Simulation summary

At the ωB97M-V/SMD//B3LYP-D4 with no outer waters level, [Fe(C2H3N3)2(OH)(H2O)3]2+ in water (octahedral, sextet, ligand bound by 2 ring N, protonated at ring N ×2; ligand, in any protonation state: 1,2,4-triazole) shows a lowest Wiberg bond order from Fe to the ligand's ring N of 0.26, a highest Wiberg bond order from Fe to the ligand's ring N of 0.27, a Wiberg bond order from Fe to hydroxide of 0.68, a lowest Wiberg bond order from Fe to water of 0.16 and a highest Wiberg bond order from Fe to water of 0.20.
At the r2SCAN-D4//rev-vdW-DF2 level, solid In(acac)3 (molecular crystal, space group P21/c, 4 formula units per primitive cell, hypothetical packing copied from the Cr analogue) (remark: the same calculation in rev-vdW-DF2 missed its lab check on differences between like compounds; melting and decomposition are ignored; this method overstates metal-organics' vapor pressures, on average over tenfold; a very soft mode may overstate the entropy and pressure) shows a log10 of the vapor pressure in Pa (25 °C) of -1.7, a log10 of the vapor pressure in Pa (75 °C) of 1.5, a log10 of the vapor pressure in Pa (125 °C) of 3.9 and a log10 of the vapor pressure in Pa (175 °C) of 5.7.
At the r2SCAN+rVV10 level, Cu(100) + 3.9 F/nm² (adsorbed on the bare surface) (surface area of 1.01 nm² per cell) shows a mean Bader charge before the modification (surface Cu bonded to 1 F of the added atoms) of -0.02 e, a mean Bader charge after the modification (surface Cu bonded to 1 F of the added atoms) of 0.28 e, a mean length of the intact back bonds to Cu before the modification (surface Cu bonded to 1 F of the added atoms) of 2.499 Å and a mean length of the intact back bonds to Cu after the modification (surface Cu bonded to 1 F of the added atoms) of 2.542 Å.
According to r2SCAN, an O atom (bonded to 3 In and 2 Zn; 2.87 Å from the defect) at an O vacancy (charge 0; the missing O was bonded to 1 In, 1 Ga and 2 Zn; nearest metals Ga at 1.4 Å, Zn at 1.6 Å, Zn at 1.7 Å, In at 2.7 Å and Zn at 3.3 Å) in amorphous 5:1:6 indium-gallium-zinc oxide (remark: not checked against measurements; a learned potential made the glass; with the core hole its sign may differ) has an initial-state O 1s binding-energy shift (relative to its element's mean in the defect-free film) of -0.12 eV and an initial-state O 1s binding-energy shift (relative to the same atom without the defect) of 0.15 eV.
According to PBEsol, Gd-substituted SrHfO3 perovskite (2 Gd replacing Sr, 1 Sr vacancy, 8-f.u. cell) (most stable configuration found, stress-free, Pm symmetry) (remark: not checked against measurements) has a lowest zone-center optical phonon (39-atom cell, no LO-TO splitting) of 61 cm-1 and a highest zone-center optical phonon (39-atom cell, no LO-TO splitting) of 810 cm-1.
At the PBE0-D3(BJ)/SMD//B3LYP-D4 level, H3O⁺-promoted acid hydrolysis of the Si–N bond at the SiF2-NH unit of the silicon nitride model ring SiF2NH(SiH2NH)3 in water (associative pathway, 3 additional explicit waters, etchant concentration 1 mol/L) (remark: this method missed its lab check; ωB97M-V's Si-N barriers are far below those from measured etch rates) shows a Gibbs energy barrier at 25 °C (largest rise from the reactants or any minimum reached first) of 51.7 kJ/mol and a log10 of the Eyring rate per bond in s⁻¹ (25 °C, 1 mol/L of etchant) of 3.7.
At the LAK on r2SCAN geometries level, an O atom (bonded to 2 In and 1 Ga at 1.81 to 2.14 Å) in amorphous indium gallium oxide with an atomic In:Ga ratio of 3:1 (quenched sample no. 7, free of defects) (remark: such values missed their lab check; a learned potential made the glass) shows a quadrupole coupling C_Q of ¹⁷O of 4.10 MHz.
At the harmonic transition-state theory on r2SCAN+rVV10//rev-vdW-DF2 level, the reaction Ru(cymene)(tmm)* + O* → Ru(tmm)* + cyclo[C(CH(CH3)2)CH(O)CHC(CH3)CHCH]* on Ru(0001) precovered with 7.5 O per nm² (1.59 nm² cell, cymene: p-cymene, tmm: trimethylenemethane) (remark: the same calculation in rev-vdW-DF2 missed its lab check on clean surfaces' barriers; only an estimate, as no saddle converged; may be too fast, as any rise to the separated fragments isn't counted) shows a log10 of the forward rate constant in s⁻¹ (200 °C, per site at unit coverages) of -14.7, a log10 of the forward rate constant in s⁻¹ (300 °C, per site at unit coverages) of -9.9 and a log10 of the forward rate constant in s⁻¹ (400 °C, per site at unit coverages) of -6.5.
At the r2SCAN+rVV10 level, the band of the bend of CH bonded to two C (the lower in wavenumber of 2 such; 2 modes per cell) at the reacting site after the step Si-H* + Ir(acac)3 → Si-Ir(acac)2* + Hacac on Si(100)-(2×1):H with one H bonded to each Si of every dimer (in-plane cell area of 1.2 nm²) (remark: not checked against measurements; the product may have lower forms) shows an infrared intensity (per cell, field normal to the surface) of 20 km/mol.
According to r2SCAN+rVV10 + harmonic transition-state theory on rescaled r2SCAN geometries and vibrations, P diffusing interstitially in OsAl in Pm-3m (PH3 and H2 partial pressures of 1 bar each, dilute-solution approximation, compound formation neglected) (remark: not checked against measurements) has a log10 of the permeability in atoms/(m s) (100 °C) of -31.5, a log10 of the permeability in atoms/(m s) (400 °C) of -7.1 and a log10 of the permeability in atoms/(m s) (800 °C) of 4.3.
At the HSE06 on r2SCAN geometries level, an O atom (bonded to 3 Ga; 2.72 Å from the defect) at an O vacancy with one H 3.7 Å away (charge -1; as H on metal; the missing O was bonded to 1 In and 2 Ga; the metals nearest to the vacant site are In at 1.5 Å, In at 2.0 Å, In at 2.4 Å, In at 3.3 Å and Ga at 3.3 Å) in amorphous indium gallium oxide with an atomic In:Ga ratio of 1:1 (remark: such values missed their lab check; a learned potential made the glass; it may ionize in a larger cell; metals trap two of the electrons, and in HSE06 such forms are almost never as stable as charge +1) shows a quadrupole coupling C_Q of ¹⁷O of 5.88 MHz.
At the r2SCAN on HSE06 geometries level, Ni on the Al site in α-aluminum oxide in R-3c (charge -1, spin 1, about C3 symmetry, nucleus: Al with 6 O at 1.82 to 1.98 Å, 3.52 Å from the atom with the most spin, mean of 3 alike) shows a quadrupole coupling eQVzz/h of ²⁷Al of -3.34 MHz and a net spin on the atom (in its Voronoi cell) of 0.002 electrons.